Calculated properties

ordered Ta₀.₅Nb₀.₅W (Pmmm, no. 47), neutral niobium vacancy, 32-atom supercell, referenced to the pure elements by DFT-PBEsol => defect formation energy 3.9 eV
TlSnCl₃ (R3c, no. 161) by DFT-PBEsol => calculated largest Eg near the Fermi energy 2.682 eV, calculated energy of the lowest unoccupied state relative to the highest occupied state 2.682 eV
ScTeSe₄ (C2/m, no. 12), ultrathin sheet, number of layers: 3 by r2SCAN+rVV10 (remark: doubtful: the cells may differ in a second way, such as a distortion that only some of them made, so their differences needn't come from the stated change) => DOS within ~0.2 eV of EF 0.284 states/eV per atom
SnMoSe₄ (Cm, no. 8), neutral molybdenum vacancy, 36 atoms per supercell by r2SCAN+rVV10 => DOS within ~0.4 eV of EF 0.326 states/eV per atom
Zr₃Ni₄Si₄ (Immm, no. 71), zirconium-site hafnium (12-fold site), 1-in-9 replacement by DFT (LDA) (remark: doubtful: it includes the strain energy of another functional's geometry) => substitution energy E_sub 0.0 eV
ordered In₀.₈Al₀.₂P₀.₂As₀.₈ (100) surface (I4̄m2, no. 119), 6.3 Å thick layer by HISS => calculated band gap Eg 1.2 eV
ScAuAgGa, (110)-oriented slab, approximately 9 Å thick, with Cu on the outermost Ag sites by DFT-PBEsol => DOS within ~0.2 eV of EF 0.464 states/eV per atom
NbRh₂Al₃ (110) surface (P4/mmm, no. 123), 8.3 Å thick layer by DFT-HSE06 => calculated band gap Eg 0.0 eV
ordered Sb₂SSe₀.₅Te₁.₅ (Cm, no. 8) by r2SCAN+D3(BJ) => a-axis length 19.86 Å, b lattice parameter 4.093 Å, lattice constant c 7.194 Å, density ρ 5.800 g cm⁻³, mean NN distance 2.800 Å, conventional-cell β 97.22 °
PuZnGa (Imma, no. 74) by DFT (LDA) (remark: doubtful: it includes the strain energy of another functional's geometry) => excess enthalpy over a mechanical mixture of Fd3̄m PuZn₂ and Fd3̄m PuGa₂ -35.16 meV per atom
Rh₂Pt₄In₇Sn (Pm, no. 6) by DFT-PBEsol => volume per atom 21 A^3/atom
MgHf₃Pd₁₂ (P4/mmm, no. 123) by OFR2 (remark: doubtful) => DOS within ~0.4 eV of EF 0.400 states/eV per atom